Within RPBE//rev-vdW-DF2, HCOOH adsorbed on Mo(110) precovered with 2.3 acac per nm² (1.75 nm² cell, acac: acetylacetonate) (remark: the same calculation in rev-vdW-DF2 missed its lab check on clean surfaces; the layer has a lower arrangement that the search missed; the clean surface's cell may differ in width) is found to have an adsorption energy penalty vs. the clean surface (positive = weaker binding) of 0.81 eV.

Ir(C2H4)2Cp adsorbed on Ir(111) precovered with 5.6 NH per nm² (slab cell with a surface area of 1.61 nm²) was studied in rev-vdW-DF2 (remark: this method missed its lab check on clean surfaces; the search may have missed a lower arrangement of the layer; it binds differently on the clean surface), where its adsorption energy penalty vs. the clean surface (positive = weaker binding) equals 0.16 eV.

Within RPBE//rev-vdW-DF2, RuO4 adsorbed on Ru(10-15) precovered with 14.8 H per nm² (1.35 nm² cell) (remark: the same calculation in rev-vdW-DF2 missed its lab check on clean surfaces; the layer rearranges into a higher form than its reference, and a lower one may exist; it may split as it lands; the layer has a lower arrangement that the search missed) is found to have an adsorption energy penalty vs. the clean surface (positive = weaker binding) of 2.48 eV.